r2SCAN-L predicts that cubic SiTe (Fm-3m) (remark: doubtful: it includes the strain energy of another functional's geometry) has a total energy with respect to the Cmc21 structure of 316.3 meV atom⁻¹.